Computed values

Au/Ir(111) (single adatom) / RPBE (remark: the same calculation in r2SCAN+rVV10 missed its lab check on metal adatoms) / Ead, free-atom reference (negative for exothermic adsorption): -2.415 eV
Ge:Hf0.5Zr0.5O2 in the antipolar Pbca phase, 6.25 cation% Ge, clamped to the polar phase's (001) plane at +1% biaxial strain, in its own lowest orientation, one quasi-random Hf15Zr15Ge2O64 cell / r²SCAN+rVV10 / effective CN of O: 3.3 / average bond distance of O to its bonded neighbors: 2.127 Å